## Sr2TiO4:Ca (Ruddlesden-Popper structure, 1 Ca in place of Sr per 4 f.u.), stress-free, space group Cm
r2SCAN+rVV10 results
remark: not checked against measurements
proportion of the valence band edge derived from oxygen states: 0.97
fractional contribution of titanium to the conduction band edge: 0.95